Computed values

compound  system  method  remark  result
pristine Ru(0001) compared to a-SiO2 with a surface OH density of 4.1 per nm²  initial uptake of tricarbonyl(trimethylenemethane)ruthenium after the inhibitor 1,2,4-triazole (100 Pa; a full layer wherever it stays), precursor at 10 Pa  transition-state theory on optB88-vdW//r2SCAN+rVV10 (no better than guessing on published processes)  r2SCAN+rVV10 missed its lab check on sticking probabilities; first steps on ideal surfaces, not a film's selectivity; one patch of a glass that a learned potential made; the limits are for a further step that takes 1 s or no time; the reference surface relaxed to a lower form; the slab has a lower form; this approach missed its lab check on selectivity; uptake on Ru(0001) may be too high  log10 uptake-rate ratio, Ru(0001) over SiO2, at 250 °C (lower bound) -3.4; log10(uptake rate on Ru(0001) / uptake rate on SiO2) at 250 °C, upper limit -1.1
amorphous indium gallium zinc oxide with an atomic ratio of In:Ga:Zn = 5:1:3  O atom (of a hydroxyl; neighbours Ga at 1.89 Å (which has 4 O), In at 2.16 Å (6 O); H at 1.010 Å; 1.01 Å from the defect) at interstitial H (charge -1; as a hydroxyl; nearest metals Ga at 2.4 Å, Ga at 2.5 Å, In at 2.6 Å, Zn at 3.0 Å and In at 3.1 Å)  LAK on r2SCAN geometries  such values missed their lab check; a learned potential made the glass; it may ionize in a larger cell; metals trap two of the electrons, and in HSE06 such forms are almost never as stable as charge +1; includes a lasting rearrangement of the glass; the sign means little, as η is near 1  NQCC C_Q for ¹⁷O 4.95 MHz; asymmetry parameter η of the electric field gradient tensor 0.95
Yb-doped monoclinic HfO2 (P21/c) with Yb on 12.5% of cation sites and charge-compensating vacancies on 3.12% of O sites  stress-free, one quasi-random Hf28Yb4O62 cell  r2SCAN meta-GGA  not checked against measurements  energy relative to the polar o-phase (Pca2_1) -40.2 meV per formula unit
amorphous SiO2 surface bearing 4.1 OH groups per nm²  reaction O-H* + Hf(NMe2)4 → O-Hf(NMe2)3* + HNMe2 (Hf(NMe2)4 = tetrakis(dimethylamido)hafnium) at a full inhibitor layer of dichlorodimethylsilane (bound by SiMe2Cl2 + H* → SiC2H6Cl* + HCl; 2.8 per nm²), 1.45 nm² cell, gas at 10 Pa  transition-state theory on optB88-vdW//r2SCAN+rVV10  not checked against measurements; from a constrained structure, not a true saddle; one patch of a glass that a learned potential made; the slab has a lower form; with estimated vibrations  log₁₀ of the net reaction rate per surface site (s⁻¹) at 150 °C, side reactions ignored 2.9; log₁₀ of the net reaction rate per surface site (s⁻¹) at 250 °C, side reactions ignored 1.3; log₁₀ of the net reaction rate per surface site (s⁻¹) at 350 °C, side reactions ignored 0.3
gaseous butyrolactone  name: γ-butyrolactone  binary-encounter-Bethe (BEB) theory on Hartree-Fock orbitals with an ωB97M-V threshold  not checked against measurements  electron-impact total ionization cross section (TICS) at 100 eV 10.9 Å²; electron-impact total ionization cross section (TICS) at 200 eV 9.12 Å²; electron-impact total ionization cross section (TICS) at 500 eV 5.58 Å²; electron-impact total ionization cross section (TICS) at 1000 eV 3.44 Å²
bare molybdenum(110)  tricarbonyl(cycloheptatriene)molybdenum adsorbed on a full inhibitor layer of butanal (bound by butanal → C4H7O* + ½ H2; 5.9 per nm²), less one molecule per cell,, 1.54 nm² cell, gas at 10 Pa  transition-state theory on optB88-vdW//r2SCAN+rVV10  not checked against measurements; with estimated vibrations  log10 of the equilibrium fractional coverage of the molecular (non-dissociated) precursor state at 250 °C, ignoring its reactions -7.2
the gas-phase dissociation SnCl2(OH2) → SnCl(OH2) + Cl  -  CCSD(T)//ωB97X-D3(BJ)  not checked against measurements  bond dissociation energy (BDE) at 0 K 4.15 eV
bare hexagonal La2O3(0001)  Si atom (in C3H9Si; bonded to 3 C, and to O of the surface) of the adsorbed product of the step SiMe3(NMe2) → SiMe3* + NMe2*, coverage 0.83 per nm²  r2SCAN ΔSCF on r2SCAN+rVV10 geometries  not checked against measurements; the product may have lower forms; a little less sure, as it converged slowly  Si 2p3/2 binding energy shift with respect to Si bound to one N and 3 C in gaseous (dimethylamino)trimethylsilane -0.43 eV; final-state (screening) part of the Si 2p3/2 shift (relative to Si bonded to N and 3 C in gaseous SiMe3(NMe2)) -0.98 eV
single gas-phase pair of neutral He and Ir atoms  lowest electronic state found, relative to the separate atoms  scalar-relativistic CCSD(T)  not checked against measurements; lacks spin-orbit coupling, which matters here  potential energy of interaction with the atoms 0.6 Å apart 140.4 eV; potential energy of interaction with the atoms 0.7 Å apart 80.63 eV; potential energy of interaction with the atoms 0.8 Å apart 47.40 eV; potential energy of interaction with the atoms 0.9 Å apart 28.00 eV; potential energy of interaction with the atoms 1 Å apart 16.42 eV; potential energy of interaction with the atoms 1.1 Å apart 9.527 eV
Sc/Nb co-substituted Pca2₁ HfO2 (Sc on 12.5% of cation sites, Nb on 12.5% of cation sites)  stress-free, one quasi-random Hf24Sc4Nb4O64 cell, single domain, axis 1 the long one and 3 along the polarization as counted from fluorite  r2SCAN+rVV10  -  clamped-ion e33 0.64 C m⁻²; internal-strain contribution to the piezoelectric constant e33 -2.06 C m⁻²; elastic stiffness coefficient C33, clamped-ion contribution 448 GPa
originally adsorbate-free Si(111) in the (2×2) adatom/rest-atom reconstruction, with 10.4 H nm⁻² added by adsorption  1.53 nm² cell  r2SCAN+rVV10  a rebuilt layer, which a real surface needn't reach  broken back-bond count per simulation cell 9
gaseous Pt(CO)2(OH2)  name: aquadicarbonylplatinum  ωB97X-D3(BJ)  -  Pt–C distance (center to ligand) 1.891 Å; Pt–O distance (center to ligand) 2.603 Å; carbon–platinum–carbon angle 140 degrees; carbon–platinum–oxygen angle 110 degrees